Calculated properties

At the PET-OMat-S (machine-learned potential) level, the (11-20) surface of PtNi2Si4 (space group R-3m) (3.7 Å film) shows a specific surface energy of 1.32 J m-2.
At the HSE06 level, Mg2Sc2Ag3 (0001) (space group R-3m, No. 166) (14.2 Å film) (remark: doubtful: it includes the strain energy of another functional's geometry) shows a specific surface energy of 0.79 J m-2.
According to PET-OMat-S (machine-learned potential), Mg2AgGaSe4 (100) (space group I-42m, No. 121) (14.9 Å film) has a specific surface energy of 0.61 J m-2.
At the PBEsol level, Sc2BiS (11-20) (space group R-3m, No. 166) (7.6 Å film) shows a specific surface energy of 0.98 J m-2.
At the r2SCAN level, Sc4TiO4Se4 (100) (space group C2/m, No. 12) (13.1 Å film) shows a specific surface energy of 0.91 J m-2.
According to PET-OMat-S (machine-learned potential), AuSn2Bi (11-20) (space group R-3m, No. 166) (8.5 Å film) has a specific surface energy of 0.42 J m-2.
According to LDA, theta-Al2O3 (100) (17.2 Å film) (remark: doubtful: it includes the strain energy of another functional's geometry) has a specific surface energy of 0.96 J m-2. In experiments on Al2O3 (phase not stated), the mean surface energy is 0.905 J/m² (face).
According to r2SCAN, the (110) surface of MnRhCoGa (space group F-43m) (4.1 Å film) (remark: doubtful) has a specific surface energy of 1.84 J m-2.
According to LDA, the (010) surface of TiAlV2C4 (space group C2/m) (5.9 Å film) (remark: doubtful: it includes the strain energy of another functional's geometry) has a specific surface energy of 3.49 J m-2.
According to PET-OMat-S (machine-learned potential), V3WRu2 (010) (space group Cmmm, No. 65) (12.7 Å film) has a specific surface energy of 2.84 J m-2.
According to r2SCAN, YZrB4 (11-20) (space group P6/mmm, No. 191) (4.8 Å film) has a specific surface energy of 2.78 J m-2.
According to HSE06, RhPdAs (100) (space group P4/nmm, No. 129) (5.8 Å film) (remark: doubtful: it includes the strain energy of another functional's geometry) has a specific surface energy of 1.42 J m-2.